Computed values

dissociative electron capture by gaseous GeClI2 to give GeI2 + Cl⁻ was studied in r2SCAN-D4//ωB97X-D3(BJ) (remark: not checked against measurements), where its thermochemical threshold at 0 K equals -1.19 eV.